formula	symmetry	system	functional	remark	result
c-BN	-	manganese-for-boron substitution, charge +1, spin 1/2, about D2d symmetry, nucleus: B with 4 N at 1.56 Å, 5.12 Å from the atom with the most spin, mean of 4 alike	r2SCAN on HSE06 geometries	in a test radical the isotropic part was over 25% off the all-electron value	isotropic ¹¹B hyperfine coupling a 0.61 MHz; axial ¹¹B hyperfine coupling b (A∥ = a + 2b) 0.19 MHz
a-InGaO (In:Ga = 2:1)	-	O atom (bonded to 2 In and 2 Ga; 3.77 Å from the defect) at an O vacancy holding one H (charge +1; as H on metal; the missing O was bonded to 1 In and 2 Ga; nearest metals Ga at 1.8 Å, Ga at 2.0 Å, In at 2.6 Å, In at 3.3 Å and In at 3.3 Å)	DFT (r2SCAN)	not checked against measurements; a learned potential made the glass; without the cell's charged background, about 0.2 eV higher per unit of positive charge; with the core hole its sign may differ	initial-state O 1s binding-energy shift (relative to its element's mean in the defect-free film) 0.03 eV; initial-state O 1s binding-energy shift (relative to the same atom without the defect) 0.19 eV
(11-20)-oriented α-AlF3	-	reaction Al* + 3 F* + 2 NH3(g) → Al vacancy + AlF3(NH3)2(g) at a top Al atom (originally bonded to 5 F), surface area of 1.39 nm² per cell	RPBE//r2SCAN+rVV10	not checked against measurements	overall reaction energy per atom removed 0.12 eV
monoclinic ZrO2	-	complex formed by a silicon-for-zirconium substitution and a niobium-for-zirconium substitution, charge 0, C1 symmetry, local vibrational mode: the 2nd highest of 2, mainly a stretch of O-Si	HSE06 at r2SCAN's lattice	its lab check passed, but had no case like this	harmonic wavenumber 880 cm-1
cubic Y2O3	-	bismuth-for-yttrium substitution, Y site surrounded by 6 O atoms averaging 2.28 Å away, m_tot(q = 0) = 0 μB, m_tot(q = -1) = 1 μB	hybrid DFT (HSE06)	one charge is never the lowest (negative U); such energies were too low in their lab check	vertical photoionization energy (electron release from charge -1) 2.23 eV
the reaction Hf(CpH)Cl* → HfCl* + CpH* on Hf/N-terminated HfN(100)	-	-	rev-vdW-DF2	DFT didn't follow the whole path	Hf-C distance in the transition state (breaking bond) 3.53 Å; magnitude of the transition state's imaginary frequency (rigid slab) 125 cm-1; net Bader charge on the adsorbate in the transition state -1.11 e; zero-point correction to the forward barrier -0.07 eV
Sc migration in bulk Ru	-	-	DFT-PBEsol	the same calculation in r2SCAN missed its lab check	energy of the substitutional Sc above the most stable state of Sc there 0.00 eV; energy of the pair of substitutional Sc and a vacancy on Ru sites above the most stable state of Sc there 2.68 eV
formation of [Zr(C5H8NO2)(OH)3(H2O)] from [Zr(OH)4(H2O)2] and C5H9NO2 in aqueous solution with release of 2 H2O	-	ligand, in any protonation state: L-prolinate	LC-ωPBE-D3(BJ)/SMD//B3LYP-D4 with no outer waters	not checked against measurements, and ωB97M-V/SMD's mean absolute error on binding constants is 9.3 log units	log10 of the equilibrium constant at 25 °C 5.9
diamond cubic Si	Fd-3m	Au on Si's site next to Ga on Si's site, charge 0, spin 1, about C3v symmetry, nucleus: Ga with 3 Si at 2.39 Å and 1 Au at 2.66 Å, part of the defect, 2.66 Å from the atom with the most spin	r2SCAN on HSE06 geometries	the ground state is unsure	net spin on the atom (in its Voronoi cell) 0.023 electrons
orthorhombic RhSi	Pnma	silver-for-silicon substitution	DFT (r2SCAN)	not checked against measurements	solution energy (against bulk Ag and bulk Si) 3.48 eV
gaseous AlMe2(hmds)	-	name: (bis(trimethylsilyl)amido)dimethylaluminium	ωB97M-V//ωB97X-D3(BJ)	-	vertical ionization energy 8.46 eV
wet-etch step in which HF in water breaks the Y-O bond of the Y2O3 cluster model Y(OH)2(H2O)-OY(OH)2(H2O)	-	3 additional explicit water molecules, 1 M etchant, pathway in which the metal first binds the incoming group	ωB97M-V/C-PCM//B3LYP-D4	this method missed its lab check; the metal has fewer neighbors than in many solids, so may react far more easily than its film; the metal may hold too few waters; ωB97M-V's barriers on metals are below measured ones; forms with a further bridge, which can be much lower, were left out	Gibbs energy barrier at 25 °C (largest rise from the reactants or any minimum reached first) 59.8 kJ/mol; log10 of the Eyring rate per bond in s⁻¹ (25 °C, 1 mol/L of etchant) 2.3
Pd3Be	Cmcm	-	DFT (r2SCAN)	not checked against measurements	ballistic conductance per area (across the (001) plane) 0.540 ×10¹⁵ S/m²; ballistic conductance per area (across the (100) plane) 0.736 ×10¹⁵ S/m²; ballistic conductance per area (across the (010) plane) 0.575 ×10¹⁵ S/m²; ballistic conductance per area (across the (110) plane) 0.713 ×10¹⁵ S/m²; ballistic conductance per area (across the (101) plane) 0.700 ×10¹⁵ S/m²; ballistic conductance per area (across the (011) plane) 0.532 ×10¹⁵ S/m²
Si0.5Ge0.5(100)-p(2×2) (clean, asymmetric-dimer model)	-	C atom (bonded to 3 H and C; one of 2 alike) of intact adsorbed acetylacetone (enol), coverage = 0.82/nm2	r2SCAN on r2SCAN+rVV10 geometries	one random arrangement of the alloy	Bader charge of C (ground state) 0.03 e; Bader charge of C (with the core hole, counting its charge) -1.13 e; adsorbate's gain of Bader electrons with the core hole (which overstates the charge transfer) 0.26; range of the initial-state C 1s shifts over the like atoms (highest less lowest) 0.05 eV
interstitial O atom in the vicinity of the a-Al2O3/a-InGa3Zn2O8 interface	-	d = 6.9 Å from interface 2 into a-InGa3Zn2O8, bonding: 2 O (q = +2), 1 Ga + 2 In (q = -2)	hybrid DFT (HSE06)	one site in one model; a metastable level; includes a wider rearrangement of the stack; the defect moves or rebonds away from this site; not converged with the cell's size; its depth differs with its charge; this method missed its lab check; includes rebonding	mass-weighted displacement ΔQ between the charge states (0/-1) 22.0 amu^½ Å
gas-phase formation of InClF2 and SiF(CH3)3 from InF3 and SiCl(CH3)3 via ligand exchange	-	-	r2SCAN-D4//ωB97X-D3(BJ)	not checked against measurements	activation enthalpy at 298 K (from separated reactants, singlet path) -43.8 kJ/mol
V_O near the interface of m-HfO2 (001) over amorphous SiO2	-	0.5 Å into the monoclinic HfO2 from interface 2, total charge 0, reaction: the O vacancy + H2 → 2 H on its cations	hybrid DFT (HSE06)	one path at one site in one model; not checked against measurements	energy of the transition state relative to the neutral site alone and H2 in the gas 1.48 eV; energy of the final state relative to the neutral site alone and H2 in the gas -0.93 eV
bare Ir(111) slab	-	C atom (bonded to H, C and Co, and to Ir of the surface) of intact adsorbed dicobalt hexacarbonyl tert-butylacetylene, coverage = 0.63/nm2	r2SCAN ΔSCF on r2SCAN+rVV10 geometries	its lab check passed, but had no case like this; partly dissociated, with a bond stretched by over 18%; at best metastable, as a reacted form is lower	core-level C 1s binding energy (from the Fermi level, calibrated to one measured line) 283.41 eV
a-InZnO (In:Zn = 1:5)	-	O atom (bonded to 1 In and 3 Zn; 3.65 Å from the defect) at an O vacancy holding one H (charge -1; as H on metal; the missing O was bonded to 1 In and 3 Zn; nearest metals Zn at 1.6 Å, Zn at 1.9 Å, In at 2.1 Å, Zn at 2.5 Å and Zn at 3.1 Å)	DFT (r2SCAN)	not checked against measurements; a learned potential made the glass; it may ionize in a larger cell; metals trap two of the electrons, and in HSE06 such forms are almost never as stable as charge +1; without the cell's charged background, about 0.2 eV higher per unit of positive charge; with the core hole its sign may differ	initial-state O 1s binding-energy shift (relative to its element's mean in the defect-free film) 0.48 eV; initial-state O 1s binding-energy shift (relative to the same atom without the defect) -0.07 eV
amorphous phase of In-Ga-Zn-O with 1:4:1 cation stoichiometry	-	O atom (bonded to 3 Ga; 2.73 Å from the defect) at an O vacancy (charge +2; the missing O was bonded to 1 In and 3 Ga; nearest metals Ga at 2.1 Å, Ga at 2.2 Å, Ga at 2.3 Å, In at 2.5 Å and Ga at 3.1 Å)	HSE06 on r2SCAN geometries	such values missed their lab check; a learned potential made the glass; includes a lasting rearrangement of the glass	quadrupole coupling C_Q of ¹⁷O 6.94 MHz
β-Si3N4	P63/m	Ag on Si's site, charge -1, spin 1, about Cs symmetry, nucleus: N with 2 Si at 1.64 to 1.66 Å and 1 Ag at 2.02 Å, 2.02 Å from the atom with the most spin, mean of 2 alike	r2SCAN on HSE06 geometries	-	quadrupole coupling eQVzz/h of ¹⁴N -1.46 MHz; net spin on the atom (in its Voronoi cell) 0.179 electrons
the transition state of the gas-phase ligand exchange TiH(N(CH3)2)2Cl + SiH4 → TiH2(N(CH3)2)2 + SiH3Cl	-	singlet path, step 1 of 2	ωB97X-D3(BJ)	-	Si-Cl distance (bond that the reaction forms) 2.23 Å; Si-Cl Mayer bond order (bond that the reaction forms) 0.75
a-SiO2 surface at a coverage of 4.1 F nm⁻²	-	etch step (*O)3SiF + HF(g) + H2O(g) → (*O)2SiF2 + *OH + H2O(g) (HF breaking the Si-O back bond, with H2O as the proton's relay), Si site with initial bond lengths Si-F 1.56 Å and Si-O 1.61, 1.62, 1.64 Å, breaking the 1.64 Å bond, 1.45 nm² cell	HSE06-D3(BJ)//r2SCAN+rVV10	r2SCAN+rVV10 missed its lab check on barriers; one patch of a glass that a learned potential made; one site of one small amorphous model; the surface is metastable, as it has a lower form	activation barrier (from the adsorbed state) 0.93 eV; transition-state energy (relative to the separated reactants) -0.01 eV; reverse barrier (from the adsorbed products) 1.76 eV
reactant complex (RC) of the oxidative addition Pt(CH3)2(CO)(g) + HI(g) → PtH(CH3)2I(CO)(g)	-	2S+1 = 1	PW6B95-D3(BJ)//ωB97X-D3(BJ)	not checked against measurements	enthalpy at 298 K relative to the separated reactants -53.6 kJ/mol